[r2SCAN] Nd2Ru3Ge5 in Ibam: average interband ε₂ between 800 and 2500 nm = 29
[r2SCAN] CuAgAu2 in P4/mmm: average interband ε₂ between 800 and 2500 nm = 13